Calculated properties

DFT-HSE06 gives a (101)-oriented slab of Zr3Fe2Au (slab thickness of about 9 Å, indexed in the ordered cell, Fe atoms nearest the surface replaced with Ru) a net magnetization of 0.2 μB/atom.
PET-OMat-S (machine-learned potential) gives monoclinic CaMg5AlGa (C2/c) (remark: doubtful: the cell and its end members may not have kept one structure) a ΔH_mix relative to CaMg5Ga2 (Immm) and CaMg5Al2 (Immm) of 7.511 meV per atom.
DFT (LDA) predicts that F on the O site (site 3 of 9) in monoclinic La3YSc2O9 (Cm) (sublattice concentration 1/27) has a theoretical widest band gap in the vicinity of the Fermi level of 3.253 eV and a theoretical energy of the lowest unoccupied state relative to the highest occupied state of 0.000 eV.
DFT-r2SCAN gives LuHf2In5 (Cmmm) an average nearest-neighbor distance around Hf (CN = 12) of 3.172 angstrom.
DFT-PBEsol predicts that tetragonal RhPtPd6 (P4/mmm) has an a of 3.866 angstrom and a unit-cell edge length c of 7.737 angstrom.
PBEsol+D3 predicts that trigonal InGaSeTe (P3m1) has a theoretical band gap of 0.3 eV.
DFT-HSE06 predicts that orthorhombic GaAl4PAs4(100) (Imm2) (8.0 Å thick film) has a theoretical minimum vertical band gap of 1.926 eV.
MS2 gives monoclinic Rb2BaSn2Se4(100) (C2/m) (8.1 Å thick film) an E_vac − E_CBM of 3.2 eV.
r2SCAN+SOC gives Li substituting for Nb in A15 Nb3Sn (Pm-3n) (1 in 24) (remark: doubtful: it includes the strain energy of another functional's geometry) a ΔE_sub of 0.5 eV.
DFT (LDA) predicts that cubic TiF3 (titanous fluoride) (Pm-3m) has a density of states within about 0.4 eV of the Fermi energy of 0.608 states/eV per atom, an electron spin polarization in an energy window around EF of 71.07 % and a largest local magnetic moment (spin contribution) of 0.814 μ_B.
DFT-PBEsol gives tetragonal BaSrRu2O6 (I-42m) a heat of formation of -1.9 eV per atom.
DFT-r2SCAN predicts that monoclinic Ca2MgHg3O6 (C2/m) has a harmonic average of the effective mass of holes over crystal directions of 1.285 m_0, a polycrystalline shear modulus in the Voigt-Reuss-Hill approximation of 20.61 GPa, an aggregate Young's modulus Y (VRH) of 57.22 GPa, a maximum phonon frequency at Γ (simulation cell) of 669.1 cm⁻¹, a ΔH_mix relative to MgHgO2 (R-3m) and CaHgO2 (R-3m) of 16.07 meV per atom and an isotropic Poisson ratio (VRH) of 0.388.
rev-vdW-DF2 predicts that Li on the Pt site (site 2 of 2) in D024 TiPt3 (sublattice concentration 1/24) (remark: doubtful: it includes the strain energy of another functional's geometry) has a ΔE_sub of 0.2 eV.
PET-OMAD-S (machine-learned potential) gives Mg5Ta4 (I4/mmm) a polycrystalline shear modulus in the Voigt-Reuss-Hill approximation of 39.26 GPa, an aggregate Young's modulus Y (VRH) of 99.52 GPa, an elastic stiffness c11 of 90.45 GPa, an elastic stiffness c12 of 55.58 GPa, an elastic stiffness c13 of 60.22 GPa and an elastic stiffness c33 of 115.0 GPa.
DFT-r2SCAN predicts that the neutral Nb vacancy (site 1 of 8) in monoclinic Nb4AsP3 (Cm) (relative to the pure elements, supercell of 32 atoms) has an energy of formation of 4.3 eV.
DFT-r2SCAN predicts that hexagonal YIrBi(10-10) (P-62m) (19.7 Å thick film) has a density of states within about 0.2 eV of the Fermi energy of 0.503 states/eV per atom.